First-principles data

(100) Sr2Pt2Pd2P3 surface in I-4m2, No. 119, d_slab = 6.3 Å
functional: PET-MAD-S 1.6 (machine-learned potential)
surface energy: 1.21 J/m²

(110) CuGa2AsSe2 surface in Cmc21, No. 36, d_slab = 11.9 Å
functional: r²SCAN
electron affinity: 3.93 eV

TlNO2 in P3121, No. 152
functional: r²SCAN
volume: 16.4 Å³ per atom

Nb5Pt in Cmmm, No. 65
functional: GGA-PBEsol
energy of formation: -0.25 eV per atom

Hf2SeTe3 in P-3m1, No. 164
functional: r2SCAN+D3(BJ)
calculated gap between filled and empty levels: 0.000 eV

LaY2Sc2 in P4/mbm, No. 127
functional: r²SCAN
lattice constant a: 9.290 Å
lattice constant c: 3.647 Å
density: 4.291 g/cm³
mean distance to the nearest neighbour: 3.283 Å
shortest distance between two atoms: 3.109 Å

(11-20) Mo2C surface in R-3m, No. 166, d_slab = 7.4 Å
functional: LDA
calculated band gap: 0.00 eV
lab value: bulk Mo2C (hexagonal, L'3 type, P63/mmc): band gap 0 eV (a metal, no gap)

Ca4IrO6 in R-3c, No. 167, Si incorporated on the O sublattice, 1/24 substitution
functional: GGA-PBEsol
net spin moment of the cell: 1.998 μB
largest spin moment on one atom: 0.368 μB

Nb6RhAu in Pm-3, No. 200, Cd incorporated on the Au sublattice, 1/4 substitution
functional: vdW-DF2
remark: doubtful: it includes the strain energy of another functional's geometry
substitution energy: 1.02 eV

RbKOsO2F4 in Cm, No. 8
functional: HSE
remark: doubtful: two programs disagree under PBEsol
mean distance to the nearest neighbour: 2.114 Å
lattice constant a: 10.05 Å
lattice constant b: 6.114 Å
lattice constant c: 4.825 Å
mean distance from K to its 12 nearest neighbours: 3.029 Å
mean distance from Rb to its 12 nearest neighbours: 3.035 Å

TaIr in I41/amd, (101) surface, 10.6 Å film
functional: LDA
calculated band gap: 0.00 eV

La5Pt2Sn in Fmmm, No. 69, neutral antisite Sn on the Pt sublattice (site 2 of 2), 32 atoms per supercell, pure elements as reference
functional: PET-OMAD-S (machine-learned potential)
defect formation energy: 0.95 eV